First-principles data

| compound | space group | case | method | principal ¹⁴N hyperfine value (smallest in size) [MHz] | principal ¹⁴N hyperfine value (middle in size) [MHz] | principal ¹⁴N hyperfine value (largest in size) [MHz] | core-polarization part of the isotropic ¹⁴N hyperfine coupling [MHz] |
|---|---|---|---|---|---|---|---|
| beta-Si3N4 | - | vanadium atom occupying a Si lattice site, charge -1, spin 1, about Cs symmetry, nucleus: N with 2 Si at 1.68 Å and 1 V at 1.88 Å, 1.88 Å from the atom with the most spin | HSE06 | -3.70 | -4.29 | -4.59 | 0.40 |
| w-AlN | - | complex formed by a Sc atom occupying an Al lattice site and the N vacancy, charge +2, spin 1/2, about Cs symmetry, nucleus: N with 4 Al at 1.84 to 1.93 Å, 3.55 Å from the atom with the most spin, mean of 2 alike | HSE06 | 4.31 | 4.33 | 7.58 | -0.89 |
| wurtzite GaN | P63mc | Re on Ga's site, charge +3, spin 1/2, about Cs symmetry, nucleus: N with 1 Re at 1.88 Å and 3 Ga at 2.08 to 2.09 Å, 1.88 Å from the atom with the most spin | HSE06 | -4.70 | -5.53 | 7.36 | -2.50 |
| hexagonal BN | - | Be atom occupying a B lattice site, at the measured lattice, charge 0, spin 1/2, about C2v symmetry, nucleus: N with 3 B at 1.44 to 1.45 Å, 4.24 Å from the atom with the most spin | HSE06 | -0.33 | -0.52 | 6.54 | -2.38 |